Simulation summary

When a palladium substitutional on bismuth (PdBi) (site 2 of 2) in Bi$_2$SrO$_4$ [C2/m] (1 of 8 replaced) is calculated with LDA, the net spin moment of the cell is 0.999 μB and the largest spin moment on one atom is 0.396 μB.

We ran r2SCAN on Pb2Sn2STe3 [C2/m] and found that its volume is 31 Å³/atom.

When the Au$_2$BaSi(110) surface [I4$_1$/amd] (t$_{film}$ = 3.8 Å) is calculated with WC, the electron affinity is 3.4 eV.

We ran r2SCAN+D3(BJ) on RhAl3 [P63/mmc] and found that its volume is 15 Å³/atom.

When the AlAg$_2$BO$_4$(100) surface [I$\bar{4}$] (t$_{film}$ = 7.2 Å) is calculated with r2SCAN+rVV10, the electron affinity is 4.3 eV.

We ran PET-OMat-S+D3(BJ) (machine-learned potential) on Ga5As4Sb [I-4] and found that its lowest optical phonon at the zone centre (negative if imaginary) is 77.52 cm⁻¹.

We ran PBE0-1/3 on a neutral oxygen-site vacancy (VO) (next to 2 Mg) in Ac$_2$MgO$_4$ [I4/mmm] (35-site supercell) and found that its calculated widest gap near the Fermi level is 3.344 eV and its calculated gap between filled and empty levels is 2.081 eV.

We ran HSE06 on the Cu$_3$Ni$_4$Ti(100) surface [I4/mmm] (t$_{film}$ = 5.5 Å) and found that its work function is 4.6 eV.